Computed values

Task: estimate the r2SCAN+rVV10 result for SrBi2O6 (space group P-31m).
Answer: net moment 0.00 μB per atom

Q: What does HSEsol give for monoclinic BaPbHf₂S₆ (space group P2₁/m, #11)?
A: The net moment is 0.00 μB per atom.

Task: estimate the r2SCAN+rVV10 result for trigonal La₂MgS₃ (space group P-3m1, #164).
Answer: net moment 0.00 μB per atom

Q: What does r2SCAN+U give for monoclinic Cu₃VO₄ (space group Cm, #8)?
A: The net moment is 0.00 μB per atom.

Q: What does r2SCAN meta-GGA give for trigonal CdAlAsSe (space group P3m1, #156)?
A: The net moment is 0.00 μB per atom.

Task: estimate the r2SCANh result for Zn2I3Br3 (space group C2).
Answer: net moment 0.00 μB per atom

Task: estimate the r2SCANh result for tetragonal Sm₄Si₂O₇Te₃ (space group I4₁/amd, #141) (remark: 4f moments left out).
Answer: net moment 0.00 μB per atom

Task: estimate the r2SCAN meta-GGA result for tetragonal ZnBe₃₁O₃₂ (space group I-4m2, #119).
Answer: net moment 0.00 μB per atom

Q: What does r2SCAN meta-GGA give for cubic RaTaO₃ (space group Pm-3m, #221)?
A: The net moment is 0.00 μB per atom.

Q: What does r2SCAN meta-GGA give for tetragonal Fe₃Ni (space group P4/mmm, #123)?
A: The net moment is 2.32 μB per atom.

Q: What does r2SCAN meta-GGA give for orthorhombic Pt₅Si₃ (space group Imm2, #44)?
A: The net moment is 0.00 μB per atom.

Q: What does r2SCAN+rVV10 give for orthorhombic SnGeTe₂ (space group Pmc2₁, #26)?
A: The net moment is 0.00 μB per atom.